Calculated properties

When tetragonal CmTeF in No. 129 is calculated with DFT (r2SCAN), the electron effective mass m* is 0.54 m_0.

We ran DFT (r2SCAN) on tetragonal Zr2Pd2InSb in No. 122 and found that its electron effective mass m* is 0.62 m_0.

When cubic HoAuSn in No. 216 is calculated with DFT (r2SCAN), the electron effective mass m* is 0.38 m_0.

When triclinic AuS2O6F2 in No. 2 is calculated with r2SCAN+rVV10, the electron effective mass m* is 13.00 m_0.

When rhombohedral Cs2Sn(IO3)6 in No. 148 is calculated with DFT (r2SCAN), the electron effective mass m* is 1.40 m_0.

When monoclinic KLa(CO3)2 in No. 15 is calculated with DFT (r2SCAN), the electron effective mass m* is 3.50 m_0.

We ran r2SCAN+U on triclinic LiMn2(PO4)2·2H2O in No. 1 and found that its electron effective mass m* is 11.00 m_0.

When monoclinic CaBeSi2O6 in No. 15 is calculated with DFT (r2SCAN), the electron effective mass m* is 0.54 m_0.

When triclinic C8H11ClCuN2O3S in No. 2 is calculated with r2SCAN+rVV10, the electron effective mass m* is 29.00 m_0.

We ran r2SCAN+rVV10 on tetragonal RbSn2Cl5 in No. 140 and found that its electron effective mass m* is 0.56 m_0.

When tetragonal AgAlBr4 in No. 112 is calculated with r2SCAN+rVV10, the electron effective mass m* is 0.35 m_0.

We ran DFT (r2SCAN) on rhombohedral Sr3In(BO3)3 in No. 148 and found that its electron effective mass m* is 0.62 m_0.

We ran DFT (r2SCAN) on rhombohedral Sr4IrO6 in No. 167 and found that its electron effective mass m* is 5.20 m_0.

We ran r2SCAN+U on trigonal AcCoSeO6 in No. 149 and found that its electron effective mass m* is 1.90 m_0.

We ran DFT (r2SCAN) on tetragonal K2SrPa2O7 in No. 139 and found that its electron effective mass m* is 15.00 m_0.

When monoclinic Fe(OH)Cl in No. 14 is calculated with r2SCAN+U+rVV10, the electron effective mass m* is 24.00 m_0.

When PdPS in Pbcn is calculated with r2SCAN+rVV10, the electron effective mass m* is 0.81 m_0.

When monoclinic CeBiCl6 in No. 12 is calculated with r2SCAN+rVV10, the electron effective mass m* is 4.10 m_0.

We ran DFT (r2SCAN) on orthorhombic NaScNp2O8 in No. 65 and found that its electron effective mass m* is 4.90 m_0.

When Ce4RuAt5 in C2/m is calculated with r2SCAN+rVV10, the electron effective mass m* is 3.30 m_0.

We ran r2SCAN+U+rVV10 on monoclinic Fe2PoBr8 in No. 12 and found that its electron effective mass m* is 1.50 m_0.

We ran DFT (r2SCAN) on triclinic KLi2CuF8 in No. 2 and found that its electron effective mass m* is 20.00 m_0.

When monoclinic Cu2In2Te3S in No. 5 is calculated with r2SCAN+rVV10, the electron effective mass m* is 0.08 m_0.

When triclinic Ag2PdAuBr6 in No. 1 is calculated with r2SCAN+rVV10, the electron effective mass m* is 9.00 m_0.

When CaMg5Sb4 in P-3m1 is calculated with r2SCAN+rVV10, the electron effective mass m* is 0.33 m_0.

We ran r2SCAN+rVV10 on monoclinic Bi2AlS4Cl in No. 12 and found that its electron effective mass m* is 0.38 m_0.

We ran r2SCAN+U+rVV10 on cubic Fr2NaVCl6 in No. 225 and found that its electron effective mass m* is 23.00 m_0.

When monoclinic K2PmDyS4 in No. 10 is calculated with r2SCAN+rVV10, the electron effective mass m* is 0.59 m_0.

When tetragonal Li2CePN in No. 140 is calculated with DFT (r2SCAN), the electron effective mass m* is 0.71 m_0.

We ran r2SCAN+rVV10 on monoclinic CsRbSe5 in No. 8 and found that its electron effective mass m* is 0.61 m_0.

We ran r2SCAN+rVV10 on tetragonal RbKBr2 in No. 123 and found that its electron effective mass m* is 0.39 m_0.

When tetragonal Sr3Ge2O7 in No. 139 is calculated with DFT (r2SCAN), the electron effective mass m* is 0.39 m_0.